Calculated properties

Calculations on the reaction Hf(CH3O)(MeCp)2(CH3)* + H* → Hf(CH3O)(MeCp)2* + CH4* on Hf/N-terminated HfN(100) with rev-vdW-DF2 (remark: the barrier may be far too high, as the path may not begin at the reactant's lowest pose) yield a Hf–C distance in the transition state, breaking bond of 3.75 Å, a C-H separation at the saddle point for the nascent bond of 1.51 Å, a magnitude of the TS imaginary frequency with the slab atoms held fixed of 751 cm⁻¹, a Bader charge on the adsorbate in the transition state (net) of -0.48 e and a change in forward activation energy on including zero-point energy of 0.10 eV.